Calculated properties

Na₃Au(S₂O₃)₂·2H₂O [P2₁/c, #14] | r2SCAN meta-GGA | electron density of states mass 6.3 m_e | effective density of conduction states at 300 K 4e+20 per cm³ | distance to the next conduction band 0.00 eV | hole density of states mass 17 m_e | effective density of valence states at 300 K 1.8e+21 per cm³ | distance to the next valence band 0.00 eV
CeYTh2Se4 [P2/m] | HSE06 hybrid DFT | theoretical band gap 0.00 eV